First-principles data

At the PET-OMat-S+D3(BJ) (machine-learned potential) level, Al4SbAs2P [P-42m] shows a V/N of 23.6 Å³ per atom.

According to LDA, a sheet of rhombohedral Bi2Se3 [R-3m] (1 layer) has a directionally averaged hole effective mass (harmonic mean) of 0.612 m_0.

According to PBEsol, a (001)-oriented surface of tetragonal MoO2 (film 6.3 angstroms in thickness) has a work function Φ of 4.62 eV. As measured, MoO2 (P21/c) has a work function of 5.9 eV (photoemission spectroscopy).

According to PET-MAD-S 1.6 (machine-learned potential), As_Si in cubic NiSi2 (nickel silicide) [Fm-3m, #225] (1 in every 16 substituted) has a substitutional energy of 1.24 eV.

At the vdW-DF level, orthorhombic OsRuB4 (osmium ruthenium boride) [Pmm2, #25] (remark: doubtful: it includes the strain energy of another functional's geometry) shows a ΔH_f of -0.20 eV atom⁻¹.

According to PBE+D3(BJ), Bi_Se in monoclinic SnZrS2Se2 [P2/m, #10] (1 in every 8 substituted) has a substitutional energy of 1.05 eV.

At the PBE+D3(BJ) level, AlIn2GaTeSe3 [Cm] shows a bulk modulus B of 27 GPa.

According to r2SCAN+D3(BJ), a 2D sheet of rhombohedral HfZr2Se6 (hafnium zirconium selenide) [R-3, #148] (2-layer) has a calculated E_g of 0.80 eV.

According to PBEsol, a (100)-oriented surface of CaBe2Ge2-type Ir2LaSi2 (film 4.2 angstroms in thickness) has a mean density of states in a window of roughly ±0.2 eV centred on E_F of 0.557 states/eV per atom.

At the PBE level, a (11-20)-oriented surface of rhombohedral ordered CuIn0.5Al0.5O2 [R-3m, #166] (film 4.6 angstroms in thickness) shows an EA of 4.17 eV.

At the rVV10 level, monoclinic Hg3Sb2S2Cl8 [C2/m, #12] shows a V/N of 27.1 Å³ per atom.

According to PBE, a (100)-oriented surface of monoclinic In2O3 (indium oxide) [C2/m, #12] (film 17.4 angstroms in thickness) has an EA of 5.49 eV. When In2O3 (Ia-3) is measured, the electron affinity is 4.5 eV.

At the r2SCAN level, monoclinic ordered In0.6Ga0.2Al0.2P0.4As0.6 [Cm, #8] shows a calculated E_g of 0.87 eV.

At the r2SCAN level, triclinic ordered Ba0.75Sr0.25MoO4 [P1, #1] shows an a-axis lattice constant of 5.561 Å, a unit cell dimension b of 7.418 Å and a lattice parameter c of 10.81 Å.

According to PBE+D3(BJ), monoclinic MoReS4 (molybdenum rhenium sulfide) [Cm, #8] has a ΔH_f of -0.72 eV atom⁻¹.

At the PBE level, a (010)-oriented surface of orthorhombic ordered Ta0.5Nb0.5Sb [Imm2, #44] (film 9.3 angstroms in thickness) (remark: doubtful: it includes the strain energy of another functional's geometry) shows a surface energy γ of 1.69 J/m2.

According to mBJ, diopside (MgCaSi2O6) has a conduction-band effective mass of 0.52 m_0.

According to r2SCAN, the (010) surface of LaNiC2 [Amm2] (9.1 Å film) (remark: doubtful: it includes the strain energy of another functional's geometry) has a surface energy γ of 1.67 J/m2.

At the PBE level, monoclinic intermetallic Ag5Al [P2/m, #10] shows a density ρ of 8.986 g/cm3, a mean nearest-neighbour distance of 2.842 Å, an a-axis lattice constant of 5.020 Å, a unit cell dimension b of 2.943 Å, a lattice parameter c of 7.086 Å and an interaxial angle β in the conventional cell of 91.36 °.

At the PBE level, orthorhombic Al2GaSbAs2 [F222, #22] (remark: doubtful) shows an average ε_∞ of 12.78 and a mean long-wavelength refractive index of 3.574.

According to EAM (force field), the (0001) surface of Ti3Al [P63/mmc] (6.9 Å film) has a surface energy γ of 1.25 J/m2.

According to HSE06@PBE, rhombohedral ordered Na0.5Li0.5TaO3 [R3, #146] has a calculated E_g of 5.20 eV.

At the rev-vdW-DF2 level, the (10-10) surface of hcp Hf [P63/mmc] (5.5 Å film) shows a mean density of states in a window of roughly ±0.2 eV centred on E_F of 1.509 states/eV per atom.

According to PBEsol, In2AlP2Sb [P-3m1] has a ΔH_f of -0.10 eV atom⁻¹.